DFT results

formula, symmetry, theory, remark, "energy of mixing ΔE_mix (reference states: CuCoAl and TaCoAl, both in space group P-62m) [meV atom⁻¹]"
orthorhombic TaCu2Co3Al3, "Amm2, No. 38", mBEEF, doubtful: it includes the strain energy of another functional's geometry, 26.17